{"compound": "low-density amorphous InGaZnO4 (5.53 g/cm³)", "system": "In atom (bonded to 4 O and 1 H; to 5 O without the defect; 1.92 Å from the defect) at an O vacancy holding one H (charge +1; as H on metal; the missing O was bonded to 2 In and 1 Ga; nearest metals In at 2.0 Å, In at 2.2 Å, Ga at 2.9 Å, Ga at 3.1 Å and Zn at 3.2 Å)", "method": "r2SCAN", "remark": "not checked against measurements; a learned potential made the glass; without the cell's charged background, about 0.2 eV higher per unit of positive charge; with the core hole its sign may differ", "In 1s XPS binding energy shift (initial-state approximation) referenced to the mean of all In sites in the defect-free film [eV]": 0.44, "initial-state In 1s core-level binding energy shift relative to the same atom in the defect-free structure [eV]": 0.16}